compound, symmetry, system, functional, remark, highest-frequency Γ mode without LO–TO splitting [cm^-1]
InSnRbBr4Cl2, "C2, no. 5", -2.4% biaxial strain in the (001) plane, DFT (PBEsol), without LO-TO splitting, 236